r²SCAN predicts that Ag3VO4 [P-1] ((001) in-plane biaxial strain of +3%) has a longest Ag bond length in the first coordination shell of 2.487 Å and a strain along the (001) plane normal of -2.980 %.
PBEsol gives AgNbO3 [Cmcm] (+1% [001] uniaxial strain) a longest Ag bond length in the first coordination shell of 2.884 Å and a mean transverse normal strain of -0.245 %.
PBEsol gives AgIn4AuSn4 [C2] ((010) in-plane biaxial strain of +2.4%) a longest Ag bond length in the first coordination shell of 2.899 Å and a strain along the (010) plane normal of -4.428 %.
PBEsol predicts that AgCuO4 [Amm2] has a longest Ag bond length in the first coordination shell of 2.271 Å.
PBE gives AuAg9In2 [Cmmm] a longest Ag bond length in the first coordination shell of 3.044 Å.
PBEsol gives Ag5CuSn2 [Pmm2] (+1.5% [100] uniaxial strain) a longest Ag bond length in the first coordination shell of 2.989 Å and a mean transverse normal strain of -0.476 %.
PBE gives AgBiO2 [Pmc2_1] ((001) in-plane biaxial strain of +2%) a longest Ag bond length in the first coordination shell of 2.622 Å.
PBE gives Ag2CuSn [Pmm2] ((010) in-plane biaxial strain of +3%) a longest Ag bond length in the first coordination shell of 3.094 Å and a strain along the (010) plane normal of -2.717 %.
r²SCAN predicts that YAgSTe [Pmm2] ((001) in-plane biaxial strain of +1%) has a longest Ag bond length in the first coordination shell of 2.916 Å and a strain along the (001) plane normal of -0.953 %.
PBE gives PdAg3Au2Sn2 [Pm] ((010) in-plane biaxial strain of -0.5%) a longest Ag bond length in the first coordination shell of 3.059 Å and a strain along the (010) plane normal of 0.659 %.
PBE predicts that AgAlMo2O8 [P2] ((001) in-plane biaxial strain of -3%) has a longest Ag bond length in the first coordination shell of 2.295 Å and a strain along the (001) plane normal of 2.543 %.
PBEsol predicts that Ag2Cu3NiSn2 [Pm] (+1% [001] uniaxial strain) has a longest Ag bond length in the first coordination shell of 3.102 Å and a mean transverse normal strain of -0.419 %.
PBEsol predicts that Pt2AgCu5 [Cmmm] ((010) in-plane biaxial strain of -0.75%) has a longest Ag bond length in the first coordination shell of 2.746 Å and a strain along the (010) plane normal of 1.110 %.
PBE predicts that Ag7CuNi4Sn4 [Pm] (+2% biaxial strain in the (010) plane) has a longest Ag bond length in the first coordination shell of 3.303 Å and a strain along the (010) plane normal of -2.102 %.
PBEsol gives LiAg3O2 [Ibam] ((001) in-plane biaxial strain of +0.75%) a longest Ag bond length in the first coordination shell of 2.114 Å and a strain along the (001) plane normal of -0.521 %.
PBEsol predicts that AgMnO2 [Cmcm] has a longest Ag bond length in the first coordination shell of 2.080 Å.